Calculated properties

Task: estimate the HSE06+D3(BJ) result for EuOBr [P4/nmm, tetragonal] (uniaxial strain ε = +1.6% along [001]).
Answer: magnetic moment per atom 2.0 μB per atom